DFT results

The etch step (*Si)2(*SiCl)Si• + Cl2(g) → (*Si)2(*SiCl)SiCl + Cl(g) (the dangling bond taking Cl from Cl2) on Si(100)-(2×1), with one Cl on each dimer atom (1.18 nm² cell) was studied in RPBE//r2SCAN+rVV10 (remark: r2SCAN+rVV10 missed its lab check on barriers; a higher saddle may lie on the way; semilocal DFT tends to lower or remove radicals' barriers), where its reaction barrier measured from the adsorbed initial state equals 0.30 eV.
The etch step (*N)3Si(NH2) + HCl(g) → (*N)3SiCl + NH3(g) (HCl replacing NH2) on β-Si3N4(10-10) surface with 4.5 NH2 groups and 4.5 NH groups per nm² (supercell cross-section 1.32 nm²) was studied in r2SCAN+rVV10 (remark: this method missed its lab check on barriers; a higher saddle may lie on the way; a lower path may exist; a proton is already shared or passed in the adsorbed state; the saddle covers only a later part of the step), where its reaction barrier measured from the adsorbed initial state equals 1.37 eV.
Within HSE06-D3(BJ)//r2SCAN+rVV10 with a ωB97M-V cluster correction, the reaction O-Sn(NMe2)(OH)2* + H2O → O-Sn(OH)3* + HNMe2 (co-reactant's ligand exchange; following O-H* + Sn(NMe2)4 → O-Sn(NMe2)3* + HNMe2 and then O-Sn(NMe2)3* + H2O → O-Sn(NMe2)2(OH)* + HNMe2 and then O-Sn(NMe2)2(OH)* + H2O → O-Sn(NMe2)(OH)2* + HNMe2; the grafted Sn is bonded to one O of the surface) on α-cristobalite SiO2(101) at a hydroxyl coverage of 4.9 nm⁻² (one OH per silanol Si) (slab area 1.63 nm² per cell) (remark: r2SCAN+rVV10 missed its lab check on barriers) is found to have a ΔE‡ relative to the adsorbed reactants of 0.37 eV, a transition-state energy relative to the separated reactants of -0.30 eV, a reverse energy barrier from the product state before desorption of 1.02 eV and an overall barrier for reaction and desorption, taken as the largest uphill energy difference from any earlier to any later state of 1.29 eV.
Within rev-vdW-DF2//r2SCAN+rVV10, the etch step (*Ge)3GeH + NF2(g) → (*Ge)3Ge• + NHF2(g) (NF2• taking H) on Ge(111), with one H on each top Ge atom (1.25 nm² cell) (remark: r2SCAN+rVV10 missed its lab check on barriers; semilocal DFT tends to lower or remove radicals' barriers) is found to have a reaction barrier measured from the adsorbed initial state of 0.10 eV, a transition-state energy relative to the separated reactants of 0.00 eV, a backward activation energy Ea,b (adsorbed products as reference) of 0.45 eV and an overall reaction barrier, taken as the greatest climb from any state to a later one on the energy profile including desorption of 0.20 eV.
Within RPBE//r2SCAN+rVV10, the reaction O-H* + O-La(OH)2* → (O)2La(OH)* + H2O (condensation; following O-H* + LaCp3 → O-La(C5H5)2* + CpH and then O-La(C5H5)2* + H2O → O-La(C5H5)(OH)* + CpH and then O-La(C5H5)(OH)* + H2O → O-La(OH)2* + CpH; the grafted La is bonded to one O and two OH of the surface) on hydroxylated Al2O3(0001) of the α phase, with 15.3 bridging OH groups per nm² (slab area 1.37 nm² per cell) (remark: not checked against measurements) is found to have a reaction barrier of 0.65 eV, a reverse energy barrier from the product state before desorption of 0.10 eV and an overall barrier for reaction and desorption, taken as the largest uphill energy difference from any earlier to any later state of 1.14 eV.
Within r2SCAN+rVV10, the reaction SiH4(g) + H* → SiH3* + H2(g) (exchange with a surface group; the molecule's H atom bonds to the surface group's H atom, and the rest of the molecule stays on the surface) at a surface P atom on H-covered In0.5Ga0.5P(001)-2×2 (one H on each dimer, 1.28 nm² cell) (remark: not checked against measurements; one random arrangement of the alloy) is found to have an activation energy with respect to the adsorbed reactant of 1.32 eV, a transition-state energy relative to the separated reactants of 1.05 eV and an energetic span of the reaction path, desorption included (largest rise from any state to a later one) of 1.32 eV.
Within RPBE//r2SCAN+rVV10, the etch step (*Ge)(*GeCl)(*Si)SiCl → the surface without it + SiCl2(g) (SiCl2 leaving, with its neighbour's Cl; once the site has reacted with 1 Cl2) on unpassivated Si0.5Ge0.5(100), p(2×2) buckled-dimer reconstruction (supercell cross-section 1.22 nm²) (remark: r2SCAN+rVV10 missed its lab check on barriers; for the first to leave a perfect terrace; one random arrangement of the alloy; the products lie above the transition state; the saddle covers only part of the step) is found to have an activation energy barrier of 1.68 eV and an overall reaction barrier, taken as the greatest climb from any state to a later one on the energy profile including desorption of 2.99 eV.